With ωB97X-D3(BJ), we obtain for the gas-phase reaction SiCl3(CH2CH2CH3) + HOSiH2OSiH2OH → SiCl2(CH2CH2CH3)(OSiH2OSiH2OH) + HCl (second reactant: a molecular model of a pair of neighbouring silanols; surface modeled: silica) a Si-O distance (new bond, first product) of 1.62 Å, a Si–O Mayer bond order in the first product (new bond) of 1.22, a H-O distance (new bond, first product) of 0.96 Å, a H–O Mayer bond order in the first product (new bond) of 0.92, a Hirshfeld charge of the reaction-site Si atom in the first product of 0.44 e and a r_H–Cl (new bond in product 2) of 1.28 Å.
Calculations on the third transition state in the aqueous cleavage of the Si-O bond of Si(CH2Cl)(OH)2-OSiH3 (a cluster model of a low-k film or a silane's monolayer) by HF with H3O⁺ (3 further explicit waters, etchant at 1 mol/L, its parts already together, associative path; at this point: H transfer) with B3LYP-D4/C-PCM yield a Si–O_LG distance (LG: leaving group) of 1.913 Å and a modulus of the imaginary frequency ωi of 454 cm-1.
With B3LYP-D4/C-PCM, we obtain for the first intermediate in the aqueous cleavage of the Si-O bond of SiF3-OSi(OH)3 (a cluster model of SiO2) by HCl (3 further explicit waters, etchant at 1 mol/L, its parts already together, associative path; at this point: adduct) a Si–O_LG distance (LG: leaving group) of 1.706 Å, a length of the new Si-Cl bond of 2.349 Å and an angle subtended at the central atom by the added group and the leaving group of 90 degrees.
With B3LYP-D4/C-PCM, we obtain for the first intermediate of Si–O bond scission in Si(OSiH₃)₂(OH)-OSiH₃ (SiO₂ cluster model) by HF in water (3 further explicit waters, etchant at 1 mol/L, associative path; at this point: adduct) a Si–O_LG distance (LG: leaving group) of 1.766 Å, a length of the new Si-F bond of 1.756 Å and an angle subtended at the central atom by the added group and the leaving group of 178 degrees.
Calculations on the second intermediate in the aqueous cleavage of the Si-O bond of SiF3-OSi(OH)3 (a cluster model of SiO2) by H3PO4 with H3O⁺ (3 further explicit waters, etchant at 1 mol/L, its parts already together, associative path; at this point: adduct) with B3LYP-D4/C-PCM yield a Si–O_LG distance (LG: leaving group) of 1.736 Å.
Calculations on the intermediate in the aqueous cleavage of the Si-O bond of Si(OCH3)2(CH2OC(O)(C(CH3)(=CH2)))-OCH3 by OH⁻ (3 further explicit waters, etchant at 1 mol/L, associative path; at this point: adduct) with B3LYP-D4/C-PCM yield a Si–O_LG distance (LG: leaving group) of 1.790 Å.
Calculations on gaseous Si(OMe)3(StBu) with PBE0-D3(BJ) yield a d_Si-O (central atom-ligand bond) of 1.627 Å, a d_Si-S (central atom-ligand bond) of 2.113 Å, an intrinsic atomic orbital charge on the central Si of 1.57 e and a q_Bader(Si), central atom of 3.15 e.
Calculations on the first transition state in the aqueous cleavage of the Si-O bond of Si(OH)2-O in the ring Si(OH)2O(SiH2O)3 (a cluster model of SiO2) by HF with H3O⁺ (3 further explicit waters, etchant at 1 mol/L, its parts already together, associative path; at this point: Si-F forms and 3 H transfers) with B3LYP-D4/C-PCM yield a Si–O_LG distance (LG: leaving group) of 1.636 Å, a modulus of the imaginary frequency ωi of 152 cm-1, a bond-forming Si–F distance of 2.106 Å and a forming bond–leaving group bond angle of 83 degrees.